DFT results

r²SCAN run on Mg6ZnGa2 intermetallic [C2/m, #12] finished: electron count per formula unit in the interstitial region = 0.42
r2SCAN+rVV10 run on barium iridium palladium nitride Ba2IrPdN [P4/mmm, #123] finished: formation energy per atom = -0.61 eV per atom